Computed values

Co4SiP3 [No. 6] by r2SCAN meta-GGA -> bulk modulus 209 GPa